DFT results

hexagonal ZrPo (P63/mmc, #194), +0.5% axial strain in the [1-100] direction; r2SCAN (remark: doubtful); mean Fermi velocity ⟨vF⟩ 3.560 10⁵ m/s
MgMn4Se2Te3 (I-4m2), spins alternating (110) planes; r2SCAN; average volume per atom 29 Å³ per atom
tetragonal Ba3Al2Se6 (I4/mmm, #139); HSE06; density of states within about 0.4 eV of the Fermi energy 0.063 states/eV per atom
tetragonal PbSnCdSe3 (I4mm, #107); r2SCAN; density of states within about 0.2 eV of the Fermi energy 0.050 states/eV per atom
monoclinic B2S2O9 (C2, #5), biaxial ε∥ = +1%, (001) plane; mTASK; conduction-band effective mass 0.94 m0
monoclinic Sr2SnS3 (C2/m, #12); PBEsol; calculated bandgap energy 1.9 eV
tetragonal YCu2Sc2Te2O4 (I4/mmm, #139); HSE06+D3(BJ) (remark: doubtful: it includes the strain energy of another functional's geometry); formation enthalpy -2.4 eV per atom
monoclinic CoGeF4 (C2/c, #15); PBEsol+DMFT; largest paramagnetic-state d-shell local moment at long times 2.928 μB; max. instantaneous d moment 2.941 μB
CrNi2Al3 (P4/mmm), +1% biaxial strain in the (001) plane; PBEsol (remark: not the ground state); magnetization M 0.0 μ_B/atom
cubic KYbBr3 (Pm-3m, #221), biaxial ε∥ = +1.5%, (111) plane; HSE06; lattice parameter along the a axis 5.668 Å; volumetric mass density 4.124 g/cm³; average distance from each atom to its closest neighbor 3.060 Å; d_min(Yb–first shell) 2.834 Å; longest center-to-vertex distance in the Yb coordination polyhedron 2.834 Å; ε⊥ (normal to the (111) plane) -1.628 %
Nb8Co4SnSb3 (Cm), -3.6% biaxial strain in the (100) plane; r2SCAN; density of states within about 0.4 eV of the Fermi energy 0.815 states/eV per atom; energy relative to the unstrained structure 32.90 meV atom⁻¹; mean in-plane stress σ∥ (positive = tensile) -7.163 GPa
tetragonal LiHg2InSe2S2 (P-4, #81); PBEsol; average volume per atom 25 Å³ per atom
triclinic C5H3BrN2Te2 (P1, #1), at a pressure of 4 GPa; PET-MAD-S 1.6+D3(BJ) (machine-learned potential); average volume per atom 13 Å³ per atom
rhombohedral Nb3CrC3 (R3m, #160), biaxial ε∥ = +0.75%, (0001) plane; r2SCAN; density of states within about 0.2 eV of the Fermi energy 0.295 states/eV per atom; energy relative to the unstrained structure 2.321 meV atom⁻¹; mean in-plane stress σ∥ (positive = tensile) 4.304 GPa
rhombohedral HgZn4Te5 (R3m, #160), +1% axial strain in the [0001] direction; PBEsol; harmonic mean of the directional hole effective masses 0.142 m0; energy relative to the unstrained structure 0.631 meV atom⁻¹; uniaxial stress (+ tensile, − compressive) 0.733 GPa
CoRhAs2 (Pmc21); r2SCAN; average volume per atom 14 Å³ per atom